Computed values

Task: estimate the r²SCAN result for a (0001)-oriented surface of Li2IrSi3 (space group P63/mmc, no. 194) (terminated by a half layer of Si over Li).
Answer: surface energy σ 1.70 J/m2